Simulation summary

InGaZnO<sub>4</sub> (amorphous, low density, 4.75 g/cm³), O atom (bonded to 2 In and 1 Ga; 2.76 Å from the defect) at an O vacancy holding one H (charge -1; as H on metal; the missing O was bonded to 1 In, 1 Ga and 1 Zn; nearest metals In at 2.0 Å, Zn at 2.0 Å, Ga at 2.0 Å, Ga at 3.0 Å and Zn at 3.7 Å) by LAK on r2SCAN geometries (remark: such values missed their lab check; a learned potential made the glass; it may ionize in a larger cell; metals trap two of the electrons, and in HSE06 such forms are almost never as stable as charge +1) => quadrupole coupling C_Q of ¹⁷O 4.31 MHz